crystal, case, method, result
product complex of the gas-phase protolysis Ti(N(CH3)2)2Cl2 + HCl → Ti(N(CH3)2)Cl3 + HN(CH3)2, spin multiplicity 1, ωB97X-D3(BJ), H-N distance (bond that the reaction forms) 1.02 Å; H-N Mayer bond order (bond that the reaction forms) 0.94
gas-phase protolytic ligand exchange between RuCl4 and (CH3)2NNH2 forming Ru(CH3N(CH3)NH)Cl3 and HCl, -, ωB97X-D3(BJ), H-N distance (reacting bond in the second reactant) 1.01 Å; H-N Mayer bond order (reacting bond in the second reactant) 0.99
product complex of the gas-phase protolysis Ta((CH3)3CN)(N(CH3)2)3 + H2O2 → Ta((CH3)3CN)(N(CH3)2)2(OOH) + HN(CH3)2, spin multiplicity 1, ωB97X-D3(BJ), H-N distance (bond that the reaction forms) 1.02 Å; H-N Mayer bond order (bond that the reaction forms) 0.95
transition state of the gas-phase protolysis Mo(N(CH3)2)4 + (CH3)3CNH2 → Mo((CH3)3CNH)(N(CH3)2)3 + HN(CH3)2, singlet-state reaction, ωB97X-D3(BJ), H-N distance (forming bond) 1.17 Å; H-N Mayer bond order (forming bond) 0.61
gas-phase reaction Mo(N(CH3)2)4 + Si(NH2)4 → Mo(NHSi(NH2)3)(N(CH3)2)3 + HN(CH3)2, second reactant: a molecular model of an amino group; surface modeled: silicon nitride, ωB97X-D3(BJ), H-N distance (new bond in the second product) 1.01 Å; H-N Mayer bond order (new bond in the second product) 0.98
the product complex of the gas-phase protolysis Ta(N(CH3)2)5 + CH3OH → Ta(N(CH3)2)4(CH3O) + HN(CH3)2, singlet, ωB97X-D3(BJ), H-N distance (bond that the reaction forms) 1.02 Å; H-N Mayer bond order (bond that the reaction forms) 0.93
transition state of the gas-phase protolysis Si(CH3)3(N(CH3)2) + CH3C(O)OH → Si(CH3)3(OC(CH3)(O)) + HN(CH3)2, singlet-state reaction, ωB97X-D3(BJ), H-N distance (forming bond) 1.03 Å; H-N Mayer bond order (forming bond) 0.88